First-principles data

CrVS3 (P-1); r2SCAN meta-GGA; B0 71 GPa